r2SCAN+rVV10 gives the reaction O-SiH3* + H → O-SiH2* + H2 (hydrogen abstraction by a radical; following O-H* + SiH3(NiPr2) → O-SiH3* + HNiPr2; the grafted Si is bonded to one O of the surface) on α-cristobalite SiO2(101) with 4.9 single silanols per nm² (1.63 nm² cell) a pre-reaction HOMO level of the slab relative to E_vac of -8.12 eV, a slab LUMO energy relative to vacuum before the reaction step of -1.52 eV and a change in outward dipole moment per cell from the initial surface to the transition state of 0.02 e Å.